We ran r²SCAN+rVV10 on the etch step *Hf + *NH2 + HF(g) + NH3(g) → *Hf-F + NH3(g) + NH3(g) (HF turning NH2 into NH3, with NH3 as the proton's relay) on aminated monoclinic HfO2(001), with 3.8 bridging NH2 and 3.8 bridging OH per nm² (1.06 nm² cell) (remark: the surface is metastable, as it has a lower form) and found that its new Hf–F bond length in the product is 1.98 Å.